Simulation summary

RPBE run on Si dangling-bond defect of the Si_2O≡Si type near the interface of HfO₂ on Si(001), 0.4 Å into the Si from interface 1, the upper (001) face of Si against HfO2, total charge 0, reaction: Si• + H2 → Si-H + H (remark: one path at one site in one model; the released atom ends up bonded, not free; the same calculation in HSE06 missed its lab check) finished: ΔE_IS vs. DB⁰ + H₂(g) = 0.49 eV, ΔE_TS vs. DB⁰ + H₂(g) = 1.31 eV, reaction energy ΔE_r with non-interacting reactants and non-interacting products = 1.18 eV
LC-ωPBE run on SiO2 on Si0.5Ge0.5(001) strained to Si, Si dangling bond (backed by two Si and one Ge, a centre of the Pb family) near the interface, 0.9 Å into the Si0.5Ge0.5 from interface 1, total charge 0, reaction: Si• + H2 → Si-H + H (remark: one path at one site in one model; the released atom ends up bonded, not free; the reactants have a lower arrangement; the same calculation in HSE06 missed its lab check) finished: ΔE_IS vs. DB⁰ + H₂(g) = 0.12 eV